Pt₈Pb (I4/mmm) by SevenNet-l3i5 (machine-learned potential) → elastic stiffness c44 49.35 GPa, ν_VRH 0.420, longitudinal sound velocity v_l (polycrystalline) 3.487 km s⁻¹, v_t (polycrystal) 1.292 km s⁻¹, Θ_D (elastic) 171.2 K
CaAu₄P₂ (R3̄m) by HSE06 (remark: doubtful: it includes the strain energy of another functional's geometry) → formation energy from the elements -0.24 eV/atom
PbGe₃ (P4̄m2), -0.5% (110) biaxial strain by HSE06 → density of states within about 0.2 eV of the Fermi energy 0.037 states/eV per atom
PuRu₂Si₂ (Fmmm) by PET-OMat-S (machine-learned potential) (remark: not the ground state) → average volume per atom 16.9 A^3/atom
PbAg₂SnS₄ (Imma) by r2SCAN → density of states within about 0.4 eV of the Fermi energy 0.262 states/eV per atom, ΔE relative to the I222 (form 1) polymorph 49.84 meV per atom
In₂Si₂O₇ (C2/m), uniaxially strained by +1.6% along [001], zero transverse strain by r2SCAN → electron effective mass 0.37 m₀
Ag₂ZnSnS₂Te₂ (Aem2) by MACE-MPA-0 (machine-learned potential) → formation energy from the elements -0.23 eV/atom
LaAsS (Pnma) by mBEEF → R at 589 nm 39.95 %, refractive index at 589 nm 3.448, refractive index at 193 nm 1.999, k (193 nm) 1.961
Y₂ZrIr₃ (P4/mmm), +2% biaxial strain in (001), no Poisson relaxation by r2SCAN → average distance from each atom to its closest neighbor 2.906 Å, shortest Zr–X distance (X in the first shell) 2.836 Å, maximum first-shell Zr–neighbour separation r_max 2.836 Å
LaCuAl (P-6m2) by optB88-vdW → calculated electronic band gap 0.00 eV
HfZrW2Si4 (Pmmm) by PBEsol → average volume per atom 15.6 A^3/atom
MnPd₃PtNi₃ (P4̄m2) by PET-OMat-S (machine-learned potential) → formation energy from the elements -0.07 eV/atom
Sc₅Ag₄Cd (P4/mmm) by HSE06 → calculated electronic band gap 0.00 eV
Mg2Sc2Pd3Pt9 (I4/mmm) by PBEsol → calculated electronic band gap 0.00 eV
ScTa₃O₉ (Pnma) by r2SCAN → reciprocal of the direction-averaged inverse hole effective mass 1.653 m₀
alpha-MoB2 (P6/mmm) by PBEsol → density of states within about 0.2 eV of the Fermi energy 0.483 states/eV per atom, average Fermi velocity 6.569 10⁵ m/s, G_VRH 172.2 GPa, VRH Young's modulus 438.3 GPa, elastic stiffness c11 613.8 GPa, elastic stiffness c12 138.6 GPa [expt.: MoB2 (phase not stated): Young's modulus = 569 GPa]
cubic Na₃SbSe₄, under 6 GPa pressure by TASK → calculated electronic band gap 1.39 eV
Yb₃InC (Pm3̄m) by r2SCAN → formation energy from the elements -0.20 eV/atom
ordered Mg₀.₂Hg₀.₈Se₀.₄Te₀.₆ (I4̄m2) by HSE06 → calculated E_g^dir 0.457 eV
Sc₄CoCu₃ (P4/mmm) by PBEsol+SOC → calculated electronic band gap 0.00 eV
AuCuZn₂ (Pmmn), -0.8% (001) biaxial strain by r2SCAN → lowest optical-branch frequency at the BZ center (negative for an imaginary mode) 60.83 cm-1
Rb₂CaMgSb₂ (I4mm) by PET-MAD-S 1.6 (machine-learned potential) → bulk elastic modulus 21 GPa
Gd₉ZnGa₂ (Cmmm) by SevenNet-0 (machine-learned potential) → average volume per atom 28.6 A^3/atom
Zr5S4 (I4/m), +0.75% biaxial strain in the (001) plane by PBEsol → average volume per atom 20.1 A^3/atom